## InGaZnO4 (amorphous, quench rate = 3 K/ps), In atom (bonded to 4 O; to 5 O without the defect; 2.29 Å from the defect) at an O vacancy (charge +2; the missing O was bonded to 3 In; nearest metals In at 2.2 Å, In at 2.3 Å, In at 2.4 Å, Zn at 2.8 Å and Ga at 3.4 Å)
r²SCAN results
remark: such values missed their lab check, which had only other elements; a learned potential made the glass; includes a lasting rearrangement of the glass; the sign means little, as η is near 1
¹¹⁵In quadrupolar coupling constant C_Q: 190 MHz
quadrupole asymmetry parameter η: 0.96